## distorted cubic TaN(100), bare, reaction Si(nPr)(OMe)3 → C6H15O3Si* + H* (by C-H scission, with the H going to the surface's N; Si(nPr)(OMe)3 = trimethoxy(propyl)silane), lateral cell area: 1.54 nm²
r2SCAN+rVV10 results
remark: the ideal slab's distortion is peculiar to this cell
length of the new H-N bond in the product: 1.03 Å

## clean TiN(100), reaction C2H5S* → C2H4 + S* + H* at a full inhibitor layer of ethanethiol (bound by EtSH → C2H5S* + ½ H2; 5.0 per nm²), lateral cell area: 1.78 nm²
r2SCAN+rVV10 results
length of the new H-N bond in the product: 1.04 Å